Calculated properties

C₃NH₅Br in P-1, no. 2 by LDA => orientationally averaged effective hole mass (harmonic average) 1.841 mₑ
TaNb3N4O4 in C2 by PBEsol => orientationally averaged effective hole mass (harmonic average) 0.491 mₑ, isotropic shear modulus μ (Hill approximation) 64.48 GPa, VRH Young's modulus 174.6 GPa, maximum zone-centre vibrational frequency of the computational cell 894.8 cm-1, mixing enthalpy with respect to I41md TaNO and I41md NbNO 0.143 meV/atom, polycrystalline Poisson's ratio ν (Hill average) 0.354
Cs₄OBr₂ in I4/mmm, no. 139 by r2SCAN (remark: doubtful) => orientationally averaged effective hole mass (harmonic average) 1.026 mₑ
MgZnSi2Sb2As2 in C2 by r2SCAN => orientationally averaged effective hole mass (harmonic average) 0.202 mₑ, isotropic shear modulus μ (Hill approximation) 32.16 GPa, VRH Young's modulus 81.73 GPa, mixing enthalpy with respect to I212121 MgSiSbAs and I212121 ZnSiSbAs 11.36 meV/atom, polycrystalline Poisson's ratio ν (Hill average) 0.271, vL (polycrystal) 4.827 km/s
Ga₃In₂AlPAs₅ in R3, no. 146 by rSCAN => orientationally averaged effective hole mass (harmonic average) 0.156 mₑ
Y₅LaN₆ in C2/m, no. 12 by r²SCAN+rVV10 => orientationally averaged effective hole mass (harmonic average) 0.420 mₑ
BaSI in C2/m by r²SCAN+D4+SOC (remark: doubtful) => orientationally averaged effective hole mass (harmonic average) 1.571 mₑ
Sr3In3SnGe2H3 in R3 by PBEsol => orientationally averaged effective hole mass (harmonic average) 0.321 mₑ, isotropic shear modulus μ (Hill approximation) 31.25 GPa, VRH Young's modulus 75.78 GPa, maximum zone-centre vibrational frequency of the computational cell 1082 cm-1, mixing enthalpy with respect to P3m1 SrInGeH and P3m1 SrInSnH 2.104 meV/atom, polycrystalline Poisson's ratio ν (Hill average) 0.212